| Crystal | Symmetry | Case | Theory | Remark | Result |
|---|---|---|---|---|---|
| R-phase TiNi | P-3, no. 147 | ε_biax = -1% in the (0001) plane | DFT-PBEsol | - | average DOS within approximately ±0.4 eV of the Fermi level 1.156 states/eV per atom; strain energy 1.425 meV/atom; average of the two in-plane principal stresses (tension taken as positive) -1.799 GPa |
| Ga4SbAs3 | Cm | +1.5% uniaxial strain along [001] | DFT-r2SCAN | - | lattice parameter a 15.22 Å; b-axis length 4.065 Å; unit-cell parameter c 7.165 Å; crystal density 5.311 g/cm3; ⟨dNN⟩ 2.486 Å; minimum first-shell distance around Ga 2.458 Å |
| Al2Cr3NbC2 | P3m1, no. 156 | -3% biaxial strain in (0001), no Poisson relaxation | DFT-r2SCAN | doubtful: the average over energy may be far from the value at the Fermi level itself, and can even change the other way | average DOS within approximately ±0.2 eV of the Fermi level 0.593 states/eV per atom |
| Ga3In2As5 | Imm2, no. 44 | - | GFN1-xTB (tight binding) | - | Debye temperature ΘD from the average sound velocity 240.1 K |
| cubic CuZrF6 | - | - | DFT (LDA) | - | magnetization M 0.12 μB/atom |
| InNi4U | F-43m, no. 216 | - | DFT-PBEsol | - | mean atomic volume 13.8 A^3/atom |
| Cd8SeTe7 | Fmm2, no. 42 | - | DFT-HSE06 | - | calculated band gap Eg 1.46 eV |
| Ni5Co | Cmmm, no. 65 | - | PET-OMat-S (machine-learned potential) | - | formation energy from the elements 0.00 eV per atom |